Computed values

formula & system & method & remark & shortest bond from adsorbate C to surface Ru [Å] & shortest bond from adsorbate O to surface Ru [Å] & longest C-H bond length within the adsorbate [Å] & C-C bond length within the adsorbate [Å] & C-O bond length within the adsorbate [Å] & O-H bond length within the adsorbate [Å] \\
\hline
CH2CH2OH* on C2H5-precovered Ru(0001), 4.9 C2H5 nm⁻² & surface cell area 1.02 nm² & rev-vdW-DF2 & the layer has a lower arrangement that the search missed; the search may have missed a lower arrangement of the layer & 2.18 & 2.23 & 1.11 & 1.51 & 1.47 & 0.98 \\